{"formula": "AgCa₂Ba", "sg": "Immm, #71", "xc": "r2SCAN", "quadrupole coupling size (Ca) [MHz]": 1.49, "highest NQR line (Ca) [MHz]": 0.316, "field gradient Vzz (Ag) [×10²¹ V/m²]": -2.19, "field gradient's asymmetry (Ag)": 0.03}
{"formula": "RuMn₅Ta₆", "sg": "Immm, #71", "xc": "r2SCAN", "mean interband ε2 from 800 to 2500 nm": 13}
{"formula": "In₂AgNaS₄", "sg": "I-4, #82", "xc": "r²SCAN+rVV10", "hole mass (in the ab plane) [m_e]": 1.9, "hole mass (along c) [m_e]": 0.95}
{"formula": "RhTa₆Ti", "sg": "Amm2, #38", "xc": "r2SCAN", "mean Bader basin volume (Ti) [Å³]": 10.9, "mean Bader basin volume (Ta) [Å³]": 17.7, "mean Bader basin volume (Rh) [Å³]": 20.2}
{"formula": "Tl2Sn(BO3)2", "sg": "R-3m", "xc": "r²SCAN+rVV10", "electron density of states mass [m_e]": 0.65, "effective density of conduction states at 300 K [per cm³]": 1.3e+19, "distance to the next conduction band [eV]": 0.86, "hole mass [m_e]": 2.0, "hole density of states mass [m_e]": 3.7, "effective density of valence states at 300 K [per cm³]": 1.8e+20}
{"formula": "Re₃Ge₇", "sg": "Cmcm, #63", "xc": "r2SCAN", "colour CIELAB (L*)": 74, "colour CIELAB (a*)": 1, "colour CIELAB (b*)": -3, "colour CIELAB (C*)": 3}
{"formula": "Au₄LaSb", "sg": "F-43m, #216", "xc": "r2SCAN", "interband ε2 (3 eV)": 14, "interband ε2 (5 eV)": 6.9}
{"formula": "Al₃Pt₄Ca₂Si", "sg": "P-4m2, #115", "xc": "r2SCAN", "mean Bader charge (Ca) [e]": 1.44, "mean Bader charge (Pt) [e]": -2.32, "mean Bader charge (Al) [e]": 1.91, "mean Bader charge (Si) [e]": 0.66}
{"formula": "TiV4Mo", "sg": "P21/m", "xc": "r2SCAN", "formation energy [eV/atom]": -0.05}
{"formula": "Ga₂InZr₂", "sg": "P4/mbm, #127", "xc": "r2SCAN", "elastic constant (C11) [GPa]": 187, "elastic constant (C12) [GPa]": 83.3, "elastic constant (C13) [GPa]": 78.3, "elastic constant (C33) [GPa]": 178, "elastic constant (C44) [GPa]": 102, "elastic constant (C66) [GPa]": 75.9}
{"formula": "Al₄Pt₂Zr", "sg": "Pnma, #62", "xc": "r2SCAN", "states at the Fermi level per eV per atom of its element (Zr 4d)": 1.07, "states at the Fermi level per eV per atom of its element (Pt 5d)": 0.16, "states at the Fermi level per eV per atom of its element (Al 3p)": 0.27}
{"formula": "Ir₃NbMg₂", "sg": "Cmmm, #65", "xc": "r2SCAN", "states at the Fermi level [per eV per atom]": 0.19}